Calculated properties

Calculations on trigonal Au6Tl4Se5 (space group No. 157) with r2SCAN+rVV10 yield an enthalpy of formation of -0.20 eV per atom.
Calculations on orthorhombic Rb2SiO3 (space group No. 64) with HSE yield an enthalpy of formation of -2.34 eV per atom. As measured, Rb2SiO3 (phase not stated) has a formation enthalpy of -352.8 kcal/mol, or -2.55 eV/atom (single crystal, 298 K).